DFT results

the gas-phase dissociative electron attachment e⁻ + YCl3(OMe2) → YCl2(OMe2)⁻ (as loosely held pieces) + Cl was studied in B2GP-PLYP-D3(BJ)//ωB97X-D3(BJ) (remark: not checked against measurements), where its thermochemical threshold energy at 0 K equals 5.09 eV.